{"compound": "I4/mmm MoSi2(001) on Pm-3m ScF3(110)", "method": "r²SCAN+rVV10 with HSE06 band edges", "remark": "this method failed a lab check: a barrier's change between two metals on one substrate", "n-type SBH [eV]": 2.06, "p-type SBH [eV]": 6.74}
{"compound": "Bi in Ni at 600 K", "method": "r2SCAN", "grain-boundary segregation free energy ΔG_seg [eV]": -1.13, "segregation energy at the most favourable site [eV]": -1.53, "solute misfit volume [Å3]": 12.6}